{"compound": "CHCHCCCH on the Ni/Si-terminated (111) surface of NiSi", "method": "r²SCAN+rVV10//rev-vdW-DF2", "remark": "the same calculation in rev-vdW-DF2 missed its lab check", "formation energy (against CH4(g) and H2(g)) [eV]": 6.44}
{"compound": "interstitial oxygen in amorphous gallium zinc oxide (Ga:Zn = 2:1)", "system": "at a site where it rests at charge 0 as a peroxide ion, with O bonded to Zn at 1.94 Å, Ga at 2.20 Å, and O bonded to Ga at 1.90 Å, Zn at 2.00 Å, Fermi level at the conduction band minimum, against ½O2", "method": "HSE06 (relaxed in HSE06)", "remark": "a learned potential made the glass; not checked against measurements, and a related check on crystals missed; one site in one model", "formation energy (charge 0) [eV]": 1.07, "formation energy (charge -1) [eV]": 0.22, "formation energy (charge -2) [eV]": -1.51}
{"compound": "N on O's site in amorphous InGaZnO4 (cooled at 270 K/ps)", "system": "at an O site originally bonded to Ga at 1.90 Å, Zn at 1.98 Å, Zn at 2.05 Å, In at 2.19 Å, Fermi level at the conduction band minimum, against ½N2 and ½O2", "method": "HSE06", "remark": "a learned potential made the glass; not checked against measurements, and a related check on crystals missed; a single hole may be bound too weakly; one site in one model", "formation energy (charge 0) [eV]": 4.77}
{"compound": "nitrogen incorporated in place of oxygen in an amorphous In-Ga-O network (In-to-Ga ratio of 2 to 1)", "system": "at an O site originally bonded to Ga at 1.90 Å, In at 2.14 Å, In at 2.20 Å, In at 2.43 Å, Fermi level at the conduction band minimum, against ½N2 and ½O2", "method": "HSE06", "remark": "a learned potential made the glass; not checked against measurements, and a related check on crystals missed; one site in one model", "formation energy (charge +1) [eV]": 5.39, "formation energy (charge -1) [eV]": 4.23}
{"compound": "SiHF on the (111) surface of iridium", "method": "optB88-vdW//rev-vdW-DF2", "remark": "the same calculation in rev-vdW-DF2 missed its lab check", "formation energy (against HF(g), SiH4(g) and H2(g)) [eV]": -2.94}
{"compound": "Zn(hfac) adsorbed on Ru(0001)", "system": "hfac: hexafluoroacetylacetonate", "method": "rev-vdW-DF2", "remark": "this method missed its lab check; some starts fell apart, so it may be short-lived", "formation energy (against Zn(s), H2O(g), CH4(g), HF(g) and H2(g)) [eV]": 7.22}
{"compound": "H_i near the SiO2/4H-SiC(1-100) interface", "system": "0.9 Å into the amorphous SiO2 from interface 1, bonded to 1 O at charge +1, bonded to 1 O at charge -1, Fermi level at the VBM of 4H-SiC, against H2 molecules", "method": "r²SCAN", "remark": "one site in one model; not checked against measurements", "formation energy (charge +1) [eV]": -0.82}
{"compound": "CH3CCH2 adsorbed on Si/Ti-terminated C54-TiSi2(131) (axes a < b < c)", "method": "RPBE//rev-vdW-DF2", "remark": "the same calculation in rev-vdW-DF2 missed its lab check", "formation energy (against CH4(g) and H2(g)) [eV]": 3.19}